First-principles data

## free-standing (100)-cut slab of Pbca TiO$_2$ (brookite) containing 6 layers of metal atoms, Miller indices referred to a 9.2 × 5.4 × 5.1 Å cell, 1 NH$_3$ adsorbed per 28 Å² surface cell on each side
one-shot HSE06 on r2SCAN+rVV10 orbitals and geometries results
remark: not checked against measurements; these methods wrongly put other TiO2 phases below rutile
energy relative to bulk rutile (P42/mnm) and isolated NH$_3$ at 0 K: 38.4 meV per cation
ΔE$_{bulk}$ of the parent crystal vs. rutile (P42/mnm): -42.7 meV per cation